HSE run on Li2TaNbO6 [R3] finished: theoretical Eg = 5.17 eV
r²SCAN run on LaAgHf2N4 [P-3m1] finished: theoretical density = 9.33 g/cc, energy relative to the most stable decomposition products = 210 meV per atom, cohesive energy (E_coh) = 6.20 eV atom⁻¹
r2SCAN, quasi-harmonic to first order run on GaAsO4 [P21/c] finished: direction-averaged linear expansion coefficient αL(300 K) computed with the r2SCAN functional = 6.8 10⁻⁶/K, r2SCAN average linear TEC in the range 300–1000 K = 8.6 10⁻⁶/K, mode-averaged Grüneisen parameter at 300 K calculated with the r²SCAN functional = 1.38, isochoric temperature derivative of pressure at 300 K from r2SCAN = 4.18 MPa/K
r²SCAN run on KBeSb [P63/mmc], (0001) surface finished: specific surface energy = 0.49 J/m²
r2SCAN+U run on Ca2Co11O22 [P1] finished: compression modulus = 59 GPa
r²SCAN run on CaTiPd2Bi2 [I-42d], temperature: 300 finished: c-axis κ_lat at 300 K from first-principles Boltzmann transport (r²SCAN) = 3.19 W/m-K
r2SCAN+rVV10 run on CaSi2Se2 [P-3m1] finished: average volume per atom = 24.4 Å³ per atom
r²SCAN run on K3NaGa4O8 [P2_1] finished: κph,a (300 K, r2SCAN BTE) = 2.09 W/m-K, lattice thermal conductivity along the b axis at 300 K (BTE, r2SCAN) = 1.84 W/m-K, c-axis κ_lat at 300 K from first-principles Boltzmann transport (r²SCAN) = 1.43 W/m-K, MFP below which phonons contribute 50% of κ_lat at 300 K (r²SCAN, BTE) = 20.9 nm, κL (avg., isotopically pure, 300 K, r2SCAN-BTE) = 1.79 W/m-K, r2SCAN BTE 4ph share of heat-carrying phonon scattering at T = 300 K = 14.2 %